Simulation summary

NiS2Zr (No. 156) by DFT-r2SCAN => compression modulus 122 GPa
V2CO (R-3m), no spin by DFT-r2SCAN => compression modulus 271 GPa
Cd4Ga2Pt3 (No. 139) by DFT-r2SCAN => compression modulus 103 GPa
In2NbSc (No. 123) by DFT-r2SCAN => compression modulus 100 GPa
AsO2Rb (No. 57) by r2SCAN+rVV10 => compression modulus 25 GPa
CdO3Sn (No. 62) by DFT-r2SCAN => compression modulus 186 GPa; vs experimental value: CdO3Sn (phase not stated): bulk modulus 185 GPa
ZrCu4Al (F-43m) by DFT-r2SCAN => compression modulus 149 GPa
Ba2Cl2O2Pd (No. 139) by r2SCAN+rVV10 => compression modulus 69 GPa
B2LuRh3 (No. 191) by DFT-r2SCAN => compression modulus 232 GPa
CuMn3Si4 (No. 146) by DFT-r2SCAN => compression modulus 187 GPa
CsInSb2 (No. 12) by r2SCAN+rVV10 => compression modulus 21 GPa
Sr4Ag2C6Se5 (P-1) by r2SCAN+rVV10 => compression modulus 68 GPa
GaPtZn (No. 129) by DFT-r2SCAN => compression modulus 125 GPa
Mg4O5V (No. 71) by DFT-r2SCAN => compression modulus 172 GPa
Ge3LiSbTe5 (No. 160) by r2SCAN+rVV10 => compression modulus 38 GPa
B2Fe2TiW (No. 189), spin-restricted by DFT-r2SCAN => compression modulus 279 GPa
Br6K2Tc (No. 225) by r2SCAN+rVV10 => compression modulus 19 GPa
AuScSi (No. 187) by r2SCAN+rVV10 => compression modulus 129 GPa
AgIS3 (No. 53) by r2SCAN+rVV10 => compression modulus 23 GPa
InMnRh2 (No. 225) by DFT-r2SCAN => compression modulus 173 GPa
RhSn2 (I4/mcm) by DFT-r2SCAN => compression modulus 123 GPa
Fe2HfSi2 (No. 57), spin-restricted by DFT-PBE => compression modulus 201 GPa
BaN3NiNp (No. 63) by DFT-r2SCAN => compression modulus 113 GPa
Ir2SiSnSr (No. 129) by DFT-r2SCAN => compression modulus 140 GPa